Calculated properties

compound, case, functional, ionisation energy [eV]
PbFI, nanosheet, r2SCAN-L, 6.66